{"compound": "Zn2ZrO4", "space_group": "R-3m", "method": "r²SCAN+rVV10", "effective mass of electrons [m_e]": 0.46}
{"compound": "CuSi2AsP2", "space_group": "Cc", "method": "r²SCAN+rVV10", "effective mass of electrons [m_e]": 0.38}
{"compound": "W2MoTe2Se4", "space_group": "Amm2", "method": "r²SCAN+D4", "effective mass of electrons [m_e]": 1.23}
{"compound": "LiHSe", "space_group": "Ama2", "method": "DFT-r2SCAN", "effective mass of electrons [m_e]": 0.47}
{"compound": "ordered PtGe0.5Si0.5Se", "space_group": "R3", "method": "r²SCAN+rVV10", "effective mass of electrons [m_e]": 0.45}
{"compound": "Ca2SBr2", "space_group": "P-3m1", "method": "r²SCAN+rVV10", "effective mass of electrons [m_e]": 0.67}
{"compound": "Mg2RuH6", "space_group": "Fm-3m", "method": "DFT-r2SCAN", "effective mass of electrons [m_e]": 0.69}
{"compound": "Hg2P2Se6", "space_group": "R-3", "method": "DFT-r2SCAN", "effective mass of electrons [m_e]": 0.19}
{"compound": "Ba2HfSnO6", "space_group": "P4/mmm", "system": "carriers: electrons", "method": "HSE06 with spin-orbit coupling where it matters", "effective mass of electrons [m_e]": 0.37}
{"compound": "ThCdAsN", "space_group": "P4/nmm", "method": "DFT-r2SCAN", "effective mass of electrons [m_e]": 0.22}
{"compound": "ZrSnO4", "space_group": "P2/c", "method": "r²SCAN+rVV10", "effective mass of electrons [m_e]": 0.89}
{"compound": "YGaS2", "space_group": "R-3m", "method": "r²SCAN+rVV10", "effective mass of electrons [m_e]": 0.66}
{"compound": "CuAlGe2As4", "space_group": "I-4", "method": "DFT-r2SCAN", "effective mass of electrons [m_e]": 0.16}
{"compound": "SrGa2N2", "space_group": "R-3m", "method": "DFT-r2SCAN", "effective mass of electrons [m_e]": 0.18}
{"compound": "Zn3In2O6", "space_group": "R3m", "method": "HSE06 with spin-orbit coupling where it matters", "effective mass of electrons [m_e]": 0.25}
{"compound": "SbTeI", "space_group": "P3m1", "method": "r²SCAN+rVV10", "effective mass of electrons [m_e]": 0.46}
{"compound": "monoclinic Ba2BiTaO6", "method": "DFT-r2SCAN", "effective mass of electrons [m_e]": 0.56}
{"compound": "Rb2TiO3", "space_group": "Cmcm", "method": "DFT-r2SCAN", "effective mass of electrons [m_e]": 1.51}
{"compound": "LaSnSbO6", "space_group": "P312", "method": "DFT-r2SCAN", "effective mass of electrons [m_e]": 0.48}
{"compound": "Ba2LuAsO6", "space_group": "Fm-3m", "method": "DFT-r2SCAN", "effective mass of electrons [m_e]": 0.41}
{"compound": "TlCu2I3", "space_group": "Cmcm", "method": "r²SCAN+rVV10", "effective mass of electrons [m_e]": 0.30}
{"compound": "LiBa2AgH6", "space_group": "P4/mmm", "system": "carriers: electrons", "method": "HSE06 with spin-orbit coupling where it matters", "effective mass of electrons [m_e]": 0.56}
{"compound": "MgPH", "space_group": "Ama2", "method": "DFT-r2SCAN", "effective mass of electrons [m_e]": 0.51}
{"compound": "Cs2AgAlI6", "space_group": "Fm-3m", "method": "r²SCAN+rVV10", "effective mass of electrons [m_e]": 0.16}